rhombohedral Cd2Zn3S2Te3 in R3m
functional: r2SCAN+D4
E_f: -0.6 eV/atom

cubic titanium ruthenium iron germanide (TiRuFeGe) in F-43m, uniaxial strain ∥ [001]: -1.5%
functional: HSE06
V/N: 13 Å3/atom

orthorhombic CsRbHgGeSe4 in I222
functional: WC
E_f: -0.7 eV/atom

BaAu2BP in I4mm
functional: vdW-DF
remark: doubtful: it relaxed to a cell whose proportions differ from the given one's by over 8%
E_f: -0.4 eV/atom

tetragonal Lu4CNO2 in I4/mmm
functional: MACE-MPA-0 (machine-learned potential)
E_f: -2.2 eV/atom

rhombohedral indium aluminum antimonide (In4AlSb5) in R3m
functional: PET-OMAD-S (machine-learned potential)
polycrystalline shear modulus in the Voigt-Reuss-Hill approximation: 21.60 GPa
E_Hill: 55.34 GPa
elastic stiffness constant C11: 72.74 GPa
elastic stiffness constant C12: 25.07 GPa
elastic stiffness constant C13: 24.73 GPa
elastic stiffness constant C33: 85.65 GPa

cubic intermetallic NbPt2 in Fd-3m
functional: r2SCAN
remark: without LO-TO splitting
highest-frequency Γ mode without LO–TO splitting: 300 cm⁻¹

cubic calcium beryllium germanide (CaBeGe) in F-43m
functional: PET-OMat-S (machine-learned potential)
E_f: -0.1 eV/atom